## Co$_{6}$Mg$_{3}$Al$_{2}$Si (cobalt magnesium aluminum silicide) [Immm]
r²SCAN results
volume: 11.8 Å³/atom

## Cu2Bi2O7 [C2/m]
PBEsol results
volume: 14.6 Å³/atom

## Co-Ag-Al compound CoAgAl$_{2}$ [Fm$\bar{3}$m], at 2.5 GPa
r²SCAN results
volume: 13.4 Å³/atom

## Ta-W-Ru compound Ta$_{5}$W$_{4}$Ru [P4/mmm]
PBEsol results
volume: 16.3 Å³/atom